We ran r2SCAN+rVV10 shifted to the HSE06 gap on Sr₃Tl₂Br₈ (#12) and found that its refractive index at long wavelengths is 1.78, its electronic permittivity is 3.18, its refractive index at 589 nm is 1.83, its birefringence at long wavelengths is 0.015, its birefringence at 589 nm is 0.018 and its Abbe number is 26.
When C6H6As2Cl4N2 (P-1) is calculated with r2SCAN+rVV10 shifted to the HSE06 gap, the refractive index at long wavelengths is 1.91, the electronic permittivity is 3.63, the refractive index at 589 nm is 1.97, the birefringence at long wavelengths is 0.206, the birefringence at 589 nm is 0.238 and the Abbe number is 20.
When Zn₄AuAg₄ (#139) is calculated with r2SCAN meta-GGA, the colour CIELAB (L*) is 89, the colour CIELAB (a*) is -1, the colour CIELAB (b*) is 6 and the colour CIELAB (C*) is 6.
We ran r2SCAN meta-GGA on TlAgCu2F8 (I422) and found that its hole mass (in the ab plane) is 49 m_e and its hole mass (along c) is 48 m_e.
When Fe₄V₅P₄ (#87) is calculated with r2SCAN meta-GGA, the states at the Fermi level per eV per atom of its element (V 3d) is 0.58, the states at the Fermi level per eV per atom of its element (Fe 3d) is 0.52 and the states at the Fermi level per eV per atom of its element (P 3p) is 0.045.
When Bi₂GaIn₅ (#55) is calculated with r2SCAN+rVV10, the mean Bader charge (In) is 0.08 e, the mean Bader charge (Ga) is -0.06 e and the mean Bader charge (Bi) is -0.17 e.
When BaZnO2 (Pna21) is calculated with r2SCAN meta-GGA, the mean Bader basin volume (Ba) is 25.6 Å³, the mean Bader basin volume (Zn) is 11.4 Å³ and the mean Bader basin volume (O) is 15.6 Å³.
When Ir₂Sm₃Si₂ (#63) is calculated with r2SCAN meta-GGA, the plasma frequency is 2.66 eV, the rms Fermi velocity is 3.74 ×10⁵ m/s, the resistivity times mean free path is 27.9 ×10⁻¹⁶ Ω m², the lowest plasma frequency is 1.83 eV, the highest plasma frequency is 3.34 eV and the resistivity times mean free path along best axis is 16.9 ×10⁻¹⁶ Ω m².